[HSE06] BeCdSi2As4 (I-4), -2.25% uniaxial strain along [001], other dimensions held: average distance from each atom to its closest neighbor = 2.338 Å, d_min(Si–first shell) = 2.338 Å, maximum first-shell bond length around silicon = 2.370 Å
[PBEsol] Zr₂PdSb₃ (P4̄m2): volume per atom = 21.8 Å³/atom
[r²SCAN] Lu₅ScWO₁₂ (P1) (remark: without LO-TO splitting): ω_max(Γ) = 815 cm-1
[r²SCAN] Zn₄SSe₃ (P3m1), -1.5% (0001) biaxial strain: lowest ω_opt(Γ) (< 0 if imaginary) = 44.26 cm-1, mean electronic dielectric constant ε∞ = 6.075, long-wavelength refractive index n∞ averaged over polarisation directions = 2.465
[r²SCAN] CsSiTe₃ (P1̄) (remark: doubtful): directional harmonic mean hole mass ⟨1/mh*⟩⁻¹ = 0.999 m0
[r2SCAN-L] Cu₂NiCo (P4/mmm): electronic DOS in a window of about ±0.2 eV centered on the Fermi energy = 1.151 states/eV per atom, ⟨vF⟩ = 2.299 10⁵ m/s, spin polarisation in the vicinity of the Fermi level = -71.49 %, highest spin magnetic moment among all atomic sites = 1.807 μB
[TPSS] HfTaNbC3 (P3m1), +2.4% biaxial strain in the (11-20) plane, other dimensions held: electronic DOS in a window of about ±0.2 eV centered on the Fermi energy = 0.299 states/eV per atom
[TM] Y2PSb (P4/mmm): enthalpy of formation = -1.35 eV/atom
[optPBE-vdW] H2AlCoO4 (Cm): enthalpy of formation = -1.82 eV/atom
[PBEsol] MoPd₈ (I4/mmm): elastic stiffness coefficient c33 = 284.1 GPa, elastic stiffness coefficient c44 = 110.8 GPa, VRH Poisson's ratio = 0.339, vL (polycrystal) = 5.185 km/s, aggregate shear-wave velocity VS = 2.562 km/s, Debye temperature derived from elastic moduli = 350.9 K
[PBEsol] TiSn₃O₈ (Immm) (remark: doubtful: two programs disagree under PBEsol): static dielectric constant = 22.0
[LDA] Sc₂Se₃ (Pnma), +4.5% (001) biaxial strain: strain energy = 35.78 meV/atom, mean in-plane stress σ∥ (positive = tensile) = 5.929 GPa